Simulation summary

Formula & Symmetry & System & Theory & Result \\
\hline
tetragonal Al$_5$TiY$_4$ & P4/mmm & - & DFT (LDA) & D(E) averaged from about 0.2 eV below to about 0.2 eV above E$_F$ 0.529 states/eV per atom; spin polarization ratio near the Fermi energy -12.01 %; largest on-site spin moment 0.700 μB \\
monoclinic Ca$_2$HfP$_3$SbZr & Pm & +0.5% equibiaxial strain in (001) & HSE03+SOC & D(E) averaged from about 0.2 eV below to about 0.2 eV above E$_F$ 0.119 states/eV per atom; elastic strain energy 0.494 meV/atom; direction-averaged in-plane stress σ$_{ip}$ (positive for tension) 0.705 GPa \\
tetragonal Ga$_5$LaNi & P4/mmm & - & GAM & D(E) averaged from about 0.2 eV below to about 0.2 eV above E$_F$ 0.479 states/eV per atom \\
trigonal F$_6$LiMoTl & P312 & - & DFT-r2SCAN & D(E) averaged from about 0.2 eV below to about 0.2 eV above E$_F$ 0.606 states/eV per atom; spin polarization ratio near the Fermi energy 100 %; largest on-site spin moment 1.300 μB \\
Ag2HgSiSe3Te & Cm & +1.5% biaxial strain in the (001) plane & optB86b-vdW & D(E) averaged from about 0.2 eV below to about 0.2 eV above E$_F$ 0.076 states/eV per atom \\
WPt2 & Immm & - & BLYP & D(E) averaged from about 0.2 eV below to about 0.2 eV above E$_F$ 0.621 states/eV per atom; average v$_F$ 5.073 10⁵ m/s \\
tetragonal CHf$_2$InZr & P4/mmm & constrained to the Hf$_2$TiInC lattice & rev-vdW-DF2 & D(E) averaged from about 0.2 eV below to about 0.2 eV above E$_F$ 0.513 states/eV per atom \\
NbPt3 & Pm-3m & - & r²SCAN+SOC & D(E) averaged from about 0.2 eV below to about 0.2 eV above E$_F$ 1.289 states/eV per atom; average v$_F$ 2.292 10⁵ m/s \\
rhombohedral AlRh$_3$Sr$_2$ & R$\bar{3}$m & - & LAK & D(E) averaged from about 0.2 eV below to about 0.2 eV above E$_F$ 0.399 states/eV per atom \\
cubic CuInMgY & F$\bar{4}$3m & constrained to the MgYAgCu lattice & HSE03 & D(E) averaged from about 0.2 eV below to about 0.2 eV above E$_F$ 0.300 states/eV per atom; average v$_F$ 8.455 10⁵ m/s \\
TaNb4N5 & Amm2 & - & DFT-PBEsol & D(E) averaged from about 0.2 eV below to about 0.2 eV above E$_F$ 0.110 states/eV per atom; VRH shear modulus G 232.7 GPa; VRH Young's modulus 569.2 GPa; Hill-averaged Poisson ratio 0.223; aggregate compressional wave velocity V$_P$ 8.202 km s⁻¹; S-wave velocity of the polycrystalline material 4.896 km s⁻¹ \\
Nb4Co & Fmmm & - & DFT-HSE06 & D(E) averaged from about 0.2 eV below to about 0.2 eV above E$_F$ 0.867 states/eV per atom \\